FePd3Pt2 (space group Cmmm) by r2SCAN with spin–orbit coupling => magnetic anisotropy constant 0.53 MJ/m³, magnetic anisotropy energy 0.29 meV per magnetic atom, magnetic anisotropy field 2.0 T, magnetic hardness parameter 1.22, bound on the energy product 88 kJ/m³
SnNi₆Fe (space group P6̄m2) by r2SCAN with spin–orbit coupling => magnetic anisotropy constant 1.07 MJ/m³, magnetic anisotropy energy 0.090 meV per magnetic atom, magnetic anisotropy field 3.5 T, magnetic hardness parameter 1.52, bound on the energy product 117 kJ/m³
CuNi₄Co₂ (space group R3̄m) by r2SCAN with spin–orbit coupling => magnetic anisotropy constant 0.73 MJ/m³, magnetic anisotropy energy 0.057 meV per magnetic atom, magnetic anisotropy field 1.8 T, magnetic hardness parameter 0.94, bound on the energy product 207 kJ/m³
Ni5Ga (space group C2/m) by r2SCAN with spin–orbit coupling => magnetic anisotropy constant 0.48 MJ/m³, magnetic anisotropy energy 0.040 meV per magnetic atom, magnetic anisotropy field 2.8 T, magnetic hardness parameter 1.82, bound on the energy product 37 kJ/m³
Cu₂EuSiS₄ (space group I4̄2m) by r2SCAN with spin–orbit coupling => magnetic anisotropy constant -0.36 MJ/m³, magnetic anisotropy energy -0.35 meV per magnetic atom
IrFeKO₆ (space group C2) by r2SCAN with spin–orbit coupling => magnetic anisotropy constant 1.20 MJ/m³, magnetic anisotropy energy 0.50 meV per magnetic atom
Ni6GaGe (space group P4/mmm) by r2SCAN with spin–orbit coupling => magnetic anisotropy constant 0.018 MJ/m³, magnetic anisotropy energy 0.0016 meV per magnetic atom
Ni₁₅Fe₄Mo (space group P4/mmm) by r2SCAN with spin–orbit coupling => magnetic anisotropy constant -0.21 MJ/m³, magnetic anisotropy energy -0.020 meV per magnetic atom
VIn₂F₄ (space group I4/mmm) by r2SCAN with spin–orbit coupling => magnetic anisotropy constant 0.018 MJ/m³, magnetic anisotropy energy 0.014 meV per magnetic atom
Cr(O2)F4 (space group P-1) by r2SCAN with spin–orbit coupling => magnetic anisotropy constant 0.59 MJ/m³, magnetic anisotropy energy 0.34 meV per magnetic atom
RuFeBaAs₂ (space group I4̄m2) by r2SCAN with spin–orbit coupling => magnetic anisotropy constant 0.38 MJ/m³, magnetic anisotropy energy 0.25 meV per magnetic atom
MnZnBaTe₃ (space group Cmcm) by r2SCAN with spin–orbit coupling => magnetic anisotropy constant 0.0058 MJ/m³, magnetic anisotropy energy 0.0065 meV per magnetic atom